Calculated properties

YAu3Ga2 (C2/m); r²SCAN, with independent particles; extinction coefficient k of the film at 365 nm: 2.61; film refractive index at 365 nm: 1.83
La3ZnO (Cmcm); r²SCAN, with independent particles; extinction coefficient k of the film at 365 nm: 1.76; film refractive index at 365 nm: 1.32
TbCdSn (P63/mmc); r²SCAN, with independent particles; extinction coefficient k of the film at 365 nm: 2.82; film refractive index at 365 nm: 2.84
Rh2Se3 (Pbcn); r²SCAN, with independent particles; extinction coefficient k of the film at 365 nm: 3.02; film refractive index at 365 nm: 2.89
ScCu4Si2 (P42/mnm); r²SCAN, with independent particles; extinction coefficient k of the film at 365 nm: 2.39; film refractive index at 365 nm: 2.48
Sc4C2S (Cmcm); r²SCAN, with independent particles; extinction coefficient k of the film at 365 nm: 1.71; film refractive index at 365 nm: 2.60
ScNiB2 (Pnma); r²SCAN, with independent particles; extinction coefficient k of the film at 365 nm: 2.00; film refractive index at 365 nm: 2.19
Zr3Sb (I-4); r²SCAN, with independent particles; extinction coefficient k of the film at 365 nm: 2.12; film refractive index at 365 nm: 2.48
CaMo2O4 (Fd-3m); r²SCAN+U with the gap of HSE06, with independent particles; extinction coefficient k of the film at 365 nm: 0.03; film refractive index at 365 nm: 2.42
MnPt7 (Fm-3m); r²SCAN, with independent particles; extinction coefficient k of the film at 365 nm: 3.11; film refractive index at 365 nm: 1.80
Y3HfN4 (C2/m); r²SCAN, with independent particles; extinction coefficient k of the film at 365 nm: 0.87; film refractive index at 365 nm: 2.64
Mg4CuIn3 (P4/mmm); r²SCAN, with independent particles; extinction coefficient k of the film at 365 nm: 3.64; film refractive index at 365 nm: 0.76
CuCrTiSe4 (Imma); r²SCAN, with independent particles; extinction coefficient k of the film at 365 nm: 1.86; film refractive index at 365 nm: 2.85
La5IrSe4 (I4/mmm); r²SCAN, with independent particles; extinction coefficient k of the film at 365 nm: 1.15; film refractive index at 365 nm: 2.53
Fe4Zn (R-3m); r²SCAN, with independent particles; extinction coefficient k of the film at 365 nm: 2.90; film refractive index at 365 nm: 2.49
ScPtAl (P63/mmc); r²SCAN, with independent particles; extinction coefficient k of the film at 365 nm: 2.29; film refractive index at 365 nm: 2.23